First-principles data

With DFT-r2SCAN, we obtain for a Zn atom (neighbours O at 1.92, 1.98, 1.99 and 2.03 Å; H at 1.71 Å; nearest metal Zn at 2.92 Å; 1.71 Å from the defect) at interstitial H (charge 0; as H on metal; nearest metals Zn at 1.7 Å, In at 2.2 Å, Ga at 2.7 Å, Ga at 3.1 Å and Ga at 3.2 Å) in amorphous InGaZnO4 (remark: a learned potential made the glass; the structure isn't a minimum in HSE06; this form is never the stable one in HSE06) a net s spin on the atom (in its PAW sphere) of -0.015 electrons, a net p spin on the atom (in its PAW sphere) of -0.002 electrons and a net d spin on the atom (in its PAW sphere) of 0.103 electrons.
With DFT-r2SCAN, we obtain for an In atom (neighbours O at 2.08, 2.08, 2.11 and 2.14 Å; H at 1.97 Å; nearest metal In at 3.00 Å; 1.97 Å from the defect) at interstitial H (charge 0; as H on metal; nearest metals Zn at 1.9 Å, In at 2.0 Å, Ga at 2.6 Å, In at 2.9 Å and Zn at 3.0 Å) in amorphous In-Ga-Zn oxide (In:Ga:Zn = 3:1:2) (remark: a learned potential made the glass; the structure isn't a minimum in HSE06; this form is never the stable one in HSE06) a net s spin on the atom (in its PAW sphere) of -0.008 electrons, a net p spin on the atom (in its PAW sphere) of 0.003 electrons and a net d spin on the atom (in its PAW sphere) of 0.023 electrons.
With HSE06 on r2SCAN geometries, we obtain for an O atom (neighbours Ga at 1.86 Å (which has 5 O), Zn at 1.92 Å (4 O), Zn at 1.95 Å (3 O); 5.43 Å from the defect) at an O vacancy holding one H (charge 0; as H on metal; the missing O was bonded to 2 Ga and 2 Zn; nearest metals Zn at 1.9 Å, Zn at 2.0 Å, Ga at 2.4 Å, Ga at 2.4 Å and Zn at 3.1 Å) in amorphous Ga-Zn mixed oxide with a molar Ga-to-Zn ratio of 1:1 (remark: a learned potential made the glass; this form is never the stable one in HSE06) a net s spin on the atom (in its PAW sphere) of 0.006 electrons and a net p spin on the atom (in its PAW sphere) of 0.047 electrons.
With HSE06 on r2SCAN geometries, we obtain for a Ga atom (neighbours O at 1.82, 1.83, 1.88 and 1.91 Å; nearest metal Zn at 2.75 Å; 4.31 Å from the defect) at an O vacancy holding one H (charge 0; as H on metal; the missing O was bonded to 2 Ga and 1 Zn; nearest metals Ga at 1.9 Å, Ga at 2.0 Å, Ga at 2.5 Å, Zn at 2.5 Å and Zn at 3.1 Å) in amorphous Ga-Zn mixed oxide with a molar Ga-to-Zn ratio of 1:5 (remark: a learned potential made the glass; this form is never the stable one in HSE06) a net s spin on the atom (in its PAW sphere) of -0.002 electrons, a net p spin on the atom (in its PAW sphere) of -0.003 electrons and a net d spin on the atom (in its PAW sphere) of 0.000 electrons.
Calculations on an In atom (neighbours O at 2.10, 2.13, 2.14, 2.27, 2.28 and 2.29 Å; nearest metal In at 3.12 Å; 4.3 Å from the defect) at an O vacancy (charge +1; the missing O was bonded to 1 In and 2 Ga; nearest metals Ga at 1.7 Å, Ga at 2.2 Å, In at 2.2 Å, In at 3.2 Å and Ga at 3.2 Å) in amorphous In-Ga mixed oxide with a molar In-to-Ga ratio of 3:1 with DFT-r2SCAN (remark: a learned potential made the glass; this form is never the stable one in HSE06) yield a net s spin on the atom (in its PAW sphere) of 0.004 electrons, a net p spin on the atom (in its PAW sphere) of 0.003 electrons and a net d spin on the atom (in its PAW sphere) of 0.001 electrons.
With DFT-r2SCAN, we obtain for an In atom (neighbours O at 2.05, 2.13, 2.16, 2.19 and 2.22 Å; nearest metal Zn at 3.05 Å; 3.3 Å from the defect) at interstitial H (charge 0; as H on metal; nearest metals Zn at 1.7 Å, In at 2.2 Å, Zn at 2.3 Å, Zn at 2.7 Å and In at 3.2 Å) in amorphous In-Zn oxide (In:Zn = 1:2) (remark: a learned potential made the glass; the structure isn't a minimum in HSE06; this form is never the stable one in HSE06) a net s spin on the atom (in its PAW sphere) of -0.001 electrons, a net p spin on the atom (in its PAW sphere) of -0.002 electrons and a net d spin on the atom (in its PAW sphere) of 0.000 electrons.
With DFT-r2SCAN, we obtain for a Ga atom (neighbours O at 1.82, 1.86 and 1.95 Å; H at 1.58 Å; nearest metal Ga at 2.91 Å; 1.58 Å from the defect) at an O vacancy holding one H (charge 0; as H on metal; the missing O was bonded to 2 Ga; nearest metals Ga at 1.6 Å, Ga at 1.9 Å, Ga at 2.6 Å, In at 3.2 Å and Ga at 3.5 Å) in amorphous In-Ga oxide (In:Ga = 1:2) (remark: a learned potential made the glass; it may ionize in a larger cell; this form is never the stable one in HSE06) a net s spin on the atom (in its PAW sphere) of -0.008 electrons, a net p spin on the atom (in its PAW sphere) of 0.006 electrons and a net d spin on the atom (in its PAW sphere) of 0.017 electrons.
Calculations on a Zn atom (neighbours O at 1.92, 1.95 and 1.96 Å; H at 1.72 Å; nearest metal Zn at 2.84 Å; 1.72 Å from the defect) at interstitial H (charge 0; as H on metal; nearest metals Zn at 1.7 Å, Zn at 1.7 Å, Zn at 2.5 Å, Zn at 2.9 Å and Zn at 3.0 Å) in amorphous In-Zn mixed oxide with a molar In-to-Zn ratio of 1:5 with LAK on r2SCAN geometries (remark: a learned potential made the glass; the structure isn't a minimum in HSE06; this form is never the stable one in HSE06) yield a net s spin on the atom (in its PAW sphere) of -0.006 electrons, a net p spin on the atom (in its PAW sphere) of 0.009 electrons and a net d spin on the atom (in its PAW sphere) of 0.047 electrons.